DFT results

Formula, Space group, System, Theory, Remark, Vertical photoionization energy for hole emission from charge state +1 [eV]
monoclinic hafnium oxide, P21/c, "gold replacing hafnium (AuHf), μ_tot(q = +1) = 0 μB, μ_tot(q = 0) = 1 μB, q = 0 in a metastable atomic configuration", r²SCAN, one charge is never the lowest (negative U); the host also self-traps holes; such energies were too low in their lab check, 2.23